DFT results

Ga5N2PSb2 (space group No. 160), at 10 GPa / PET-OMat-S (machine-learned potential) / cell volume per atom 16.8 A^3/atom